With r2SCAN+rVV10, we obtain for magnesium and tungsten co-doped tetragonal-phase Hf0.5Zr0.5O2 (P42/nmc), at 6.25% and 6.25% of cation sites, respectively (cell and ions relaxed to zero stress, single Hf14Zr14Mg2W2O64 SQS cell) (remark: the tetragonal cell is distorted, and is tetragonal only on average) an effective coordination number (ECN) of Mg of 5.4, an average bond length of Mg of 2.109 angstrom, an effective coordination number (ECN) of Hf of 6.4, an average bond length of Hf of 2.126 angstrom, an effective coordination number (ECN) of Zr of 6.4 and an average bond length of Zr of 2.135 angstrom.